| Formula | Space group | Method | Magnetic moment [μB per atom] |
|---|---|---|---|
| tetragonal Zr$_2$Zn | I4/mmm | DFT-PBE | 0.0 |
| tetragonal ThReSi$_3$ | I4mm | DFT-r2SCAN | 0.0 |
| orthorhombic ScTi$_2$Co | Cmcm | DFT-PBE | 0.0 |
| Ac2TlSb4 | P-4m2 | r2SCAN+rVV10 | 0.0 |
| tetragonal Fe$_3$Sb | I4/mmm | DFT-r2SCAN | 2.0 |
| monoclinic S$_3$Cl | C2/m | r2SCAN+D3 | 0.0 |
| tetragonal CsGa$_4$As$_3$S$_2$ | P$\bar{4}$m2 | r2SCAN+rVV10 | 0.0 |
| orthorhombic HfWSi | Pnma | DFT-r2SCAN | 0.0 |